Calculated properties

crystal, space group, case, functional, remark, result
In3PAs2, Imm2, -, GFN1-xTB (tight binding), -, Hill-averaged shear modulus GH 17.28 GPa; polycrystalline Young's modulus (Hill) 47.12 GPa; polycrystalline Poisson's ratio ν (Hill average) 0.363; empirically predicted hardness HV 2.609 GPa; longitudinal wave velocity of the polycrystalline aggregate 3.905 km/s; vt (polycrystal) 1.808 km/s
K6ZnS4, P63mc, -, LDA, doubtful: it includes the strain energy of another functional's geometry, ΔEf -1.20 eV/atom
HfNb2O6, C222, -, LDA, -, calculated bandgap 0.00 eV
ZnHfO3, Cm, -, SevenNet-l3i5 (machine-learned potential), -, volume per atom 12.4 Å^3/atom
Li2Mg4CoAu, R-3m, -, PBEsol, -, density of states within about 0.2 eV of the Fermi energy 0.529 states/eV per atom
PtNiSi2, Pmn21, +2.25% uniaxial deformation along [010], PBE, -, density of states within about 0.2 eV of the Fermi energy 0.301 states/eV per atom; total energy per atom referenced to zero strain 3.193 meV per atom; uniaxial normal stress (compression negative) 3.241 GPa
SrTiSi2, Pmc21, external pressure of 8 GPa, PET-OMAD-S (machine-learned potential), -, volume per atom 18.9 Å^3/atom
Fe2PtNi, I4/mmm, at the lattice parameters of Fe2CoNi, PBE, -, total magnetic moment per atom 1.57 Bohr magnetons per atom
SrPbF4, R-3m, +1% biaxial strain in the (0001) plane, PBE, -, out-of-plane strain ε⊥ for the (0001) orientation -1.006 %
Pd9In2Sn, P-3m1, -, LDA (VWN), -, calculated bandgap 0.00 eV
LaTiAl2O6, R32, at the lattice parameters of LaYAl2O6, MACE-MPA-0 (machine-learned potential), without LO-TO splitting, highest phonon wavenumber at q = 0 (without LO–TO splitting) 722 cm⁻¹
Pb2MgS2Se, P-3m1, "biaxially strained by +3% in the (0001) plane, cell otherwise fixed", r2SCAN+rVV10, -, calculated bandgap 0.89 eV
GeSb2Te4, -, "sheet, +1% in-plane biaxial strain", PBEsol, doubtful, E_vac − E_CBM 4.37 eV
InAg3O2, Cmme, -, LDA, -, volume per atom 17.1 Å^3/atom
ZrGeTe, P4/nmm, +1.2% uniaxial deformation along [001], PET-OMat-S+D3(BJ) (machine-learned potential), -, minimum optical phonon frequency ω_min at the Γ point (imaginary modes negative) 99.17 cm⁻¹
Pb3Si2C3, Pm, -, r²SCAN, -, density of states within about 0.2 eV of the Fermi energy 0.276 states/eV per atom
Ga2Al2N3Sb, Pm, -, r²SCAN, -, density of states within about 0.2 eV of the Fermi energy 0.140 states/eV per atom
HfSiC2, P-4m2, -, PBE, -, volume per atom 13.3 Å^3/atom
half-Heusler HfNiSi, -, +1.5% uniaxial deformation along [001], PET-OMat-S (machine-learned potential), -, total energy per atom referenced to zero strain 2.708 meV per atom; uniaxial normal stress (compression negative) 3.596 GPa
ordered Sn0.5Si0.5O2, Cmmm, (010) in-plane biaxial strain of +1.2%, GW (G0W0@PBE), -, calculated bandgap 3.80 eV
MgCd2ZnTe4, Pm, -, r²SCAN, -, calculated direct band gap 1.489 eV
V2Fe8Co13B6, Fm-3m, -, PBE, -, ΔEf -0.22 eV/atom
SrGeTeSe6, P312, -, SevenNet-0 (machine-learned potential), without LO-TO splitting, highest phonon wavenumber at q = 0 (without LO–TO splitting) 222 cm⁻¹
ordered GaP0.8As0.2, R3m, -, SevenNet-l3i5 (machine-learned potential), without LO-TO splitting, highest phonon wavenumber at q = 0 (without LO–TO splitting) 341 cm⁻¹